r²SCAN on rescaled RPBE geometries gives a B interstitial defect in Co (space group Fm-3m, No. 225) (ferromagnetic, under 1 bar each of B2H6 and H2, if no compound forms) (remark: the same calculation in RPBE missed its lab check on heats of solution; this functional tends to overestimate metals' moments) a log10 of the solubility in B atoms per host atom (100 °C) of -11.9 and a log10 of the solubility in B atoms per host atom (400 °C) of -4.3.

RPBE on rescaled r²SCAN geometries predicts that one boron atom captured by a single vacancy in Al (space group Fm-3m, No. 225) (vacancies in equilibrium, under 1 bar each of B2H6 and H2, if no compound forms) (remark: not checked against measurements) has a log10 of the solubility in B atoms per host atom (100 °C) of -19.6, a log10 of the solubility in B atoms per host atom (400 °C) of -8.1 and a log10 of the solubility in B atoms per host atom (800 °C) of -2.7.

DFT-r2SCAN gives a B interstitial defect in Ir (space group Fm-3m, No. 225) (under 1 bar each of B2H6 and H2, if no compound forms) (remark: this method missed its lab check on heats of solution; beyond the dilute limit, so only a formal value) a log10 of the solubility in B atoms per host atom (400 °C) of -1.6 and a log10 of the solubility in B atoms per host atom (800 °C) of 1.0.

PBEsol on rescaled r²SCAN geometries gives a B interstitial defect in RuAl intermetallic (space group Pm-3m, No. 221) (under 1 bar each of B2H6 and H2, if no compound forms) (remark: not checked against measurements; beyond the dilute limit, so only a formal value) a log10 of the solubility in B atoms per host atom (400 °C) of -0.8 and a log10 of the solubility in B atoms per host atom (800 °C) of 1.5.

r²SCAN+rVV10 on rescaled r²SCAN geometries gives interstitial B in TaN (space group P-6m2) (B takes a site of N and pushes that atom out, under 1 bar each of B2H6 and H2, if no compound forms) (remark: not checked against measurements) a log10 of the solubility in B atoms per host atom (100 °C) of -68.3, a log10 of the solubility in B atoms per host atom (400 °C) of -35.4 and a log10 of the solubility in B atoms per host atom (800 °C) of -20.0.

RPBE on rescaled r²SCAN geometries gives a B interstitial defect in Ru (space group P6_3/mmc, No. 194) (under 1 bar each of B2H6 and H2, if no compound forms) (remark: the same calculation in r2SCAN missed its lab check on heats of solution) a log10 of the solubility in B atoms per host atom (100 °C) of -5.7.

r²SCAN+rVV10 on rescaled r²SCAN geometries predicts that one boron atom captured by a single vacancy in Mo (space group Im-3m, No. 229) (vacancies in equilibrium, under 1 bar each of B2H6 and H2, if no compound forms) (remark: not checked against measurements) has a log10 of the solubility in B atoms per host atom (100 °C) of -19.3 and a log10 of the solubility in B atoms per host atom (400 °C) of -7.5.

RPBE on rescaled r²SCAN geometries gives a B interstitial defect in ruthenium silicide RuSi (space group Pm-3m, No. 221) (under 1 bar each of B2H6 and H2, if no compound forms) (remark: not checked against measurements) a log10 of the solubility in B atoms per host atom (100 °C) of -28.1, a log10 of the solubility in B atoms per host atom (400 °C) of -13.3 and a log10 of the solubility in B atoms per host atom (800 °C) of -6.3.